Calculated properties

crystal & symmetry & system & method & remark & result \\
\hline
a-In-Ga-O (cation ratio In:Ga = 2:1) & - & O atom (bonded to 2 In and 2 Ga; 3.32 Å from the defect) at an O vacancy (charge +2; the missing O was bonded to 2 In and 2 Ga; nearest metals In at 1.8 Å, Ga at 2.1 Å, In at 2.2 Å, Ga at 2.6 Å and Ga at 3.4 Å) & r²SCAN & not checked against measurements; a learned potential made the glass; includes a lasting rearrangement of the glass; without the cell's charged background, about 0.2 eV higher per unit of positive charge; with the core hole its sign may differ & O 1s binding energy shift in the initial-state approximation, relative to the O mean in the pristine film 0.95 eV; O 1s binding energy shift in the initial-state approximation, relative to the same atom without the defect 0.17 eV \\
additional H atom in a-Ti$_{47}$N$_{33}$O$_{20}$ & - & before zero-point correction, for one supercell, atom in its lowest-energy position 1.80 Å, 1.82 Å and 1.93 Å from three nearby Ti atoms & r²SCAN & not checked against measurements; a learned potential made the glass & lowest site solution energy per atom referenced to gaseous H$_2$ -0.46 eV \\
CuAu-I ordered InGaAs$_2$ & - & substitutional Pd on the Ga site, spin magnetic moments of 1 and 0 μB in charge states 0 and -1, respectively & HSE & such values missed their lab check & E$_{rel}$ (q = 0, from the q = -1 geometry) 0.15 eV; S (q = 0, from the q = -1 geometry) 16; ħω_eff, charge state q = 0, along the 0/-1 configuration coordinate 9 meV; E$_{rel}$ (q = -1, from the q = 0 geometry) 0.12 eV; S (q = -1, from the q = 0 geometry) 14; ħω_eff, charge state q = -1, along the 0/-1 configuration coordinate 8 meV \\
c-BN & - & vacancy-Si pair ($\mathrm{V_{B}}$–$\mathrm{Si_{B}}$), global-minimum configuration found for each charge state & r²SCAN & not checked against measurements & lowest eigenvalue of the elastic dipole tensor in charge state -1, with the Fermi level at the VBM (positive for lattice expansion) 12.8 eV; middle of the three eigenvalues of the elastic dipole P, charge state q = -1, Fermi level pinned at the VBM, P > 0 for expansion 22.9 eV; maximum eigenvalue of the elastic dipole tensor P$_{ij}$ for q = -1 and E$_F$ = E$_{VBM}$ (positive = expansive) 24.0 eV \\
HF$_2$⁻-induced Si–Si cleavage of SiF$_3$-SiH$_2$SiH$_3$ in water (cluster model for Si) & - & plus 3 explicit H2O, etchant conc. 1 M, proceeding associatively & LC-ωPBE-D3(BJ)/SMD//B3LYP-D4 & this method missed its lab check; the change with temperature is unreliable & log10 of the reaction rate per bond in 1/s from the Eyring equation at 80 °C with 1 M etchant 1.7 \\
Cu_In near the a-HfO$_2$/a-In$_3$GaZn$_2$O$_8$ interface & - & at a depth of 0.6 Å in amorphous In$_3$GaZn$_2$O$_8$ from interface 2, 6-fold coordinated by O & HSE & one site in one model; not converged with the cell's size & U_eff (q = -1) 2.38 eV \\
a-In-Ga-O (cation ratio In:Ga = 1:5) & - & Ga atom (with a share of the trapped electrons; neighbours O at 1.86, 1.89 and 1.90 Å; nearest metal In at 2.62 Å; 4.11 Å from the defect) at interstitial H (charge -1; as a hydroxyl; nearest metals Ga at 2.3 Å, Ga at 2.7 Å, Ga at 2.7 Å, Ga at 2.7 Å and In at 2.8 Å) & LAK on r2SCAN geometries & such values missed their lab check; a learned potential made the glass; metals trap two of the electrons, and in HSE06 such forms are almost never as stable as charge +1; includes a lasting rearrangement of the glass & gallium-71 quadrupolar coupling C_Q 13.2 MHz; quadrupole asymmetry parameter η 0.71 \\
cubic Y2O3 & Ia-3 & Hf on Y's site next to Si on Y's site, charge -1, C1 symmetry, local vibrational mode: the highest of 2 found about its light atoms, mainly a stretch of O-Si & r²SCAN & its lab check passed, but had no case like this & change in harmonic wavenumber when the defect's silicon-28 atom is replaced by silicon-30 -6.7 cm^-1; harmonic isotopic shift on replacing ¹⁶O with ¹⁸O at a site 1.71 Å from the defect's Si -25.7 cm^-1 \\
amorphous Ga2O3 & - & Ga atom (bonded to 5 O; 2.91 Å from the defect) at an O vacancy holding two H (charge +2; as one H on metal and a hydroxyl; the missing O was bonded to 3 Ga; nearest metals Ga at 1.9 Å, Ga at 2.3 Å, Ga at 2.5 Å, Ga at 2.7 Å and Ga at 2.9 Å) & LAK on r2SCAN geometries & such values missed their lab check; a learned potential made the glass & gallium-71 quadrupolar coupling C_Q 16.3 MHz \\
amorphous In-Ga-Zn oxide (In:Ga:Zn = 1:2:1) & - & O vacancy holding one H (charge 0; as H on metal; the missing O was bonded to 1 In, 1 Ga and 1 Zn; nearest metals Zn at 1.7 Å, Ga at 2.0 Å, In at 2.6 Å, Ga at 3.1 Å and Ga at 3.3 Å) & LAK on r2SCAN geometries & not checked against measurements; a learned potential made the glass; it may ionize in a larger cell; this form is never the stable one in HSE06 & square root of the second central moment of the full EPR spectrum due to In, Ga and H hyperfine interactions 171.8 mT; residual In, Ga and H hyperfine-induced ESR width without the dominant nucleus (SD of the full spectrum about its centre) 107.1 mT; participation ratio (PR) of the spin density as a fraction of a roughly 170-atom cell 0.032 \\
a-In-Zn-O (cation ratio In:Zn = 5:1) & - & In atom (bonded to 6 O; 3.63 Å from the defect) at an O vacancy (charge +2; the missing O was bonded to 2 In and 1 Zn; nearest metals Zn at 2.1 Å, In at 2.5 Å, In at 2.5 Å, Zn at 2.6 Å and In at 3.4 Å) & HSE06 on r2SCAN geometries & such values missed their lab check, which had only other elements; a learned potential made the glass; the sign means little, as η is near 1 & ¹¹⁵In nuclear quadrupole coupling constant (C_Q) -139 MHz \\
(100) face of bare copper & - & ordered monolayer of the phosphonic acid C11H23O3P (R-PO(OH)2 → RPO3H* + ½ H2, R = undec-10-enyl), packing density 4.51 molecules/nm², 2 per supercell & rev-vdW-DF2 & this kind of calculation missed its lab check & molecular layer thickness, taken as the vertical distance from the uncoated surface's top atom to the layer's top atom, H not counted 14.0 Å \\
monoclinic (P21/c) HfO2 with Y on 12.5% of the cation sites and compensating vacancies on 3.12% of the O sites & - & clamped to the polar phase's (001) plane at -2% biaxial strain, in its own lowest orientation, one quasi-random Hf28Y4O62 cell & GGA-PBEsol & not checked against measurements & calculated bandgap (counting any defect levels) 3.74 eV \\
O-vacancy defect near the interface between Al$_2$O$_3$ and Ge(001) & - & 6.0 Å into the amorphous Al2O3 from interface 1, the upper (001) face of Ge against Al2O3, at a site bonded to 3 Al, Fermi level at the VBM of Ge, against O2 molecules & r²SCAN & one site in one model; includes a wider rearrangement of the stack; not checked against measurements & formation energy of the +1 charge state 5.73 eV; formation energy of the 0 charge state 6.88 eV \\
a free-standing (100) film of 6 cation layers cut from antipolar orthorhombic (Pbca) ZrO2 & - & indexed on a 10.1 × 5.3 × 5.1 Å cell, with 2 H2O taken up on each face per 27 Å² cell & LDA on r2SCAN+rVV10 geometries & the same calculation in r2SCAN+rVV10 missed its lab check; the bare film is only metastable & ΔE per adsorbed H$_2$O with respect to the clean film (negative when adsorption is favored) -1.983 eV \\
amorphous InGaZnO_x (In/Ga/Zn molar ratio 2/1/1) & - & O atom (bonded to 3 In and 1 Ga; to 3 In, 1 Ga and 1 Zn without the defect; 3.53 Å from the defect) at an O vacancy holding two H (charge +2; as one H on metal and a hydroxyl; the missing O was bonded to 1 In, 2 Ga and 1 Zn; nearest metals Ga at 1.7 Å, Zn at 2.0 Å, In at 2.2 Å, Ga at 2.9 Å and In at 3.8 Å) & HSE06 on r2SCAN geometries & such values missed their lab check; a learned potential made the glass & ¹⁷O QCC (C_Q) 2.27 MHz \\
hydroxylated α-Al2O3(0001), with 15.3 bridging OH per nm² & - & C atom (in C3H8HfN; bonded to 3 H and N) of the adsorbed product of the step O-H* + (O)2Hf(NEtMe)2* → (O)3Hf(NEtMe)* + HNEtMe (earlier: Hf(NEtMe)4 binds at O-H and loses NEtMe as HNEtMe, then the grafted group loses NEtMe as HNEtMe to another O-H), coverage 0.73 per nm² & HSE06 ΔSCF on r2SCAN+rVV10 geometries & not checked against measurements; the product may have lower forms & carbon 1s core-electron binding-energy shift relative to C bonded to 3 H and N in gaseous Hf(NEtMe)4, averaged over 4 such atoms -0.97 eV \\
wurtzite Al$_{0.67}$Sc$_{0.33}$N(0001) capacitor with short-circuited Mo(110) electrodes & - & 8 cation planes thick, ordered alloy with zigzag chains of the rarer cation, bcc Mo strained to fit the film, single domain, with Mg in place of all the outermost cations at its top interface, polarized toward the top interface & r2SCAN+rVV10 & not checked against measurements; an interface reacted & zero-field OOP polarization of the mid-film geometry (layered-hexagonal ref.) 105.2 μC/cm²; D-field in the middle of the film 105.7 μC/cm²; through-thickness strain in the middle of the film relative to bulk strained to the same in-plane lattice 0.1 % \\
Mo(PF$_3$)$_6$ on a tetragonal MoSi$_2$(110) surface terminated by both Mo and Si atoms & - & - & optB88-vdW//rev-vdW-DF2 & the same calculation in rev-vdW-DF2 missed its lab check & adsorption energy (negative values indicate binding) -0.79 eV; ΔE$_{form}$ (ref. Mo(s), HF(g), PH$_3$(g), H$_2$(g)) -13.19 eV \\
Zn$_4$SeS$_3$ & P-43m & substitutional Fe on the Zn site, ordered phase of the alloy & DD-RSH-CAM & this method missed its lab check on levels & zero-phonon line for electron capture in charge state +1 2.70 eV; relaxation energy for electron capture in charge state +1 0.36 eV; avg. phonon energy (e⁻ capture at q = +1) 37 meV; Huang–Rhys factor S (lower bound, electron capture, q = +1) 9.9; classical barrier for nonradiative electron capture in the +1 charge state 3.74 eV; emission peak energy for radiative electron capture in charge state +1 2.33 eV \\
reactant complex of the gas-phase abstraction Ta((CH3)3CN)(N(CH3)2)3 + OH → Ta(CH3C(CH2)(CH3)N)(N(CH3)2)3 + H2O & - & doublet state & ωB97X-D3(BJ) & - & r_C–H (bond cleaved in the reaction) 1.10 Å; carbon-hydrogen bond order from Mayer analysis for the bond that the reaction breaks 0.96; separation of the oxygen and hydrogen atoms between which the reaction forms a bond 3.89 Å; O–H Mayer BO (bond made in the reaction) 0.00 \\
gaseous MoCl3(PMe3) & - & name: trichloro(trimethylphosphine)molybdenum & binary-encounter-Bethe (BEB) theory on G0W0 levels//ωB97X-D3(BJ) & not checked against measurements; a ground state's spin is unsure & total ionisation cross section σ$_{ion}$ for 8 eV electrons 0.0727 Å²; total ionisation cross section σ$_{ion}$ for 10 eV electrons 0.546 Å²; total ionisation cross section σ$_{ion}$ for 12 eV electrons 1.73 Å²; total ionisation cross section σ$_{ion}$ for 15 eV electrons 5.72 Å²; total ionisation cross section σ$_{ion}$ for 20 eV electrons 12.8 Å²; total ionisation cross section σ$_{ion}$ for 30 eV electrons 22.1 Å² \\
F/Si(111) (1 ML, one F on each top Si) & - & Cl atom (in BCl2; bonded to B; one of 2 alike) of reacted BCl3 (split into BCl2F (with F from the slab, with no bond to the surface) and Cl (on Si)), adsorbate coverage of 0.87 per nm² & HSE06 ΔSCF on r2SCAN+rVV10 geometries & its lab check passed, but had no case like this; an idealized termination; other products may be lower & Cl 2p3/2 binding energy (referenced to the vacuum level of the adsorbate-free surface, calibrated to one measured line) 206.12 eV \\
c-In$_2$O$_3$ & - & vacancy-N pair ($\mathrm{V_{In}}$–$\mathrm{N_{O}}$), In sublattice position coordinated by 6 O atoms, mean separation 2.19 Å, total spin magnetization 0 μB (charge state +2), 1 μB (charge state +1) & HSE & it has rearranged away from the named sites; one charge is never the lowest (negative U); the host also self-traps holes; from an extrapolated curve; such barriers missed their lab check, and real ones can be far lower & Marcus barrier for valence-band hole capture by the +1 charge state 0.14 eV \\
freestanding Hf$_{0.5}$Zr$_{0.5}$O$_2$ membrane with (111) faces and 6 cation layers, derived from the monoclinic P21/c polymorph & - & Hf and Zr in alternate planes, bare, doped with 2 N for O and 1 O vacancy per 49 Å² cell, dopants in the outermost cation layer & r2SCAN on r2SCAN+rVV10 geometries & the same calculation in r2SCAN+rVV10 missed its lab check & E$_{seg}$ relative to the film center (negative favors segregation) -0.553 eV per N \\
Ta$_2$N & P-3m1 & freestanding 0.98-nm-thick (0001)-oriented thin film, [11-20] transport at 300 K, 6 atomic layers, two Ta-terminated surfaces with an as-cut outer Ta–N interlayer distance of 1.26 Å & PBEsol on rescaled r2SCAN geometries & not checked against measurements & ballistic conductance per unit width 8.51 G₀/nm; Sharvin conductance per unit area 0.677 ×10¹⁵ S/m²; specific ballistic conductance (G/A) divided by its bulk value 0.978; fraction of bulk conductivity at the same constant scattering time 0.749 \\
hafnon (HfSiO$_4$) & - & vacancy-Si pair ($\mathrm{V_{Hf}}$–$\mathrm{Si_{Hf}}$), q = -4, point group C2 & r²SCAN & - & mean separation of the defect's silicon atom from 2 neighbouring oxygen atoms 1.594 Å; total magnetic moment (spin contribution) 0 Bohr magnetons \\
m-HfO$_2$ & - & substitutional vanadium on the Hf site, charge -1, spin 1, about C1 symmetry, nucleus: O with 2 Hf at 2.02 to 2.08 Å and 1 V at 2.05 Å, 2.05 Å from the atom with the most spin & PBEsol on HSE06 geometries & - & ¹⁷O isotropic hyperfine coupling constant 4.46 MHz; anisotropic ¹⁷O hyperfine coupling constant b (A∥ = a + 2b) -1.53 MHz; ¹⁷O quadrupole coupling constant -1.99 MHz; ∫(ρ↑ − ρ↓) dV over the atom's Voronoi cell 0.033 electrons \\
silicon (space group Fd-3m) with a substitutional beryllium concentration of 1.5×10²¹ atoms/cm³ (3.12 at.%) & - & neutral dopants on a regular lattice, r2SCAN cell of the dopant-free crystal, SOC off & LAK on r2SCAN geometries & not checked against measurements & number of valence-band holes per acceptor 2 \\
an N vacancy near the interface of Si3N4 on the polar faces of GaN & - & 3.7 Å into the amorphous Si3N4 from interface 2, the N face, (000-1), of GaN against Si3N4, at a site bonded to 3 Si & r²SCAN & one site in one model; the glass itself may hold the carrier; includes a wider rearrangement of the stack; not converged with the cell's size; the same calculation in HSE06 missed its lab check & thermodynamic charge-state transition energy (+2/+1) from the valence band top of GaN 0.49 eV \\
oxidation of the Si–Ge bond in SiGe (modeled by the cluster Si(GeH$_3$)$_3$-GeH$_3$) by H$_2$O$_2$ combined with HF in aqueous solution & - & one-step oxidation by 1 molar preassociated etchant with 3 added explicit waters & ωB97M-V/C-PCM//B3LYP-D4 & this method missed its lab check; the change with temperature is unreliable; ωB97M-V's barriers for Ge and SiGe are far above those from measured etch rates & decadic logarithm of the Eyring–Polanyi rate per bond in s⁻¹ at 80 °C with the pre-formed etchant complex at 1 mol dm⁻³ -11.8 \\
an O vacancy with added H near the interface of SiO2 on Si0.75Ge0.25(001) strained to Si & - & 5.6 Å into the amorphous SiO2 from interface 1 & HSE & one site in one model; this method missed its lab check & isotropic 29Si hyperfine parameter at the most spin-polarized atom in charge state 0 -1269.2 MHz \\